- Cu2As2O7 in C2/m: DFT-r2SCAN (remark: has imaginary modes) phonon cutoff frequency 1021 1/cm
- Bi6GeTe10 in R-3m: r2SCAN+rVV10 phonon cutoff frequency 152 1/cm, width of the widest forbidden frequency range between phonon bands 0 1/cm